According to GGA-PBEsol, Ga2Se2Te (I41md) (-3% biaxial strain in the (110) plane) (remark: without LO-TO splitting) has a highest zone-center phonon of 294 cm-1.